DFT results

crystal & space group & case & method & remark & surface energy [J/m²] \\
\hline
C49 hafnium disilicide & Cmcm & (001)-oriented surface, 3.6-Å-thick slab & DFT (PBE) & doubtful: it includes the strain energy of another functional's geometry & 1.68 \\